First-principles data

## trigonal Ba2MgF6 (P-3m1, #164)
r2SCAN results
E_form: -4.07 eV/atom

## monoclinic Sn2PtS6 (C2/m, #12), chlorine substitutional on sulfur (Cl_S) (next to 1 Pt and 2 Sn), 1 out of 18
MS2 results
remark: doubtful: it includes the strain energy of another functional's geometry
energy of substitution: 0.41 eV

## Al2S3 (R-3c)
PBEsol results
shear modulus (VRH average): 56.18 GPa
isotropic Young's modulus in the Voigt–Reuss–Hill (VRH) scheme: 142.6 GPa
C11: 183.3 GPa
C12: 70.41 GPa
C13: 58.09 GPa
C33: 185.5 GPa

## rhombohedral Co3AgCu3(11-20) slab (R3m, #160), 5.1 Å slab
r2SCAN results
total magnetic moment per atom: 0.83 μB per atom